Task: estimate the hybrid DFT (HSE06) result for ordered Si0.5Ge0.5O2 [P21] (m/n superlattice, m = 4, n = 4).
Answer: calculated band gap 5.88 eV

Q: What does HISS give for MnIr2Co [P4/mmm]?
A: The calculated band gap is 0.00 eV.

Q: What does DFT-LDA give for Ti2In [Cmcm]?
A: The calculated band gap is 0.00 eV.

Q: What does GFN1-xTB (tight binding) give for B2AsP [Pmc21]?
A: The calculated band gap is 2.30 eV.

Task: estimate the mBEEF result for ZrSeS [R3m] (4 + 4 superlattice).
Answer: calculated band gap 0.61 eV
Experiment gives ZrSeS (P-3m1) a band gap of 1.46 eV (single crystal, n-type, approximate).

Task: estimate the hybrid DFT (HSE06) result for Sr2Y2CuAgSeSTe4 [Cm] (m/n superlattice, m = 2, n = 2).
Answer: calculated band gap 1.50 eV

Q: What does DFT (r2SCAN) give for VMn2 [I4/mmm]?
A: The calculated band gap is 0.00 eV.

Task: estimate the revPBE0 result for ordered Ge0.25Si0.75 [I-42d].
Answer: calculated band gap 1.80 eV

Task: estimate the hybrid DFT (HSE06) result for Y3GaN [Pm-3m].
Answer: calculated band gap 0.00 eV

Task: estimate the DFT (r2SCAN) result for Rh10SnPb [Cmmm] (m/n superlattice, m = 2, n = 2).
Answer: calculated band gap 0.00 eV

Q: What does DFT-LDA give for LuSe [P63/mmc]?
A: The calculated band gap is 0.00 eV.

Task: estimate the hybrid DFT (HSE06) result for W3Au [Pm-3n].
Answer: calculated band gap 0.00 eV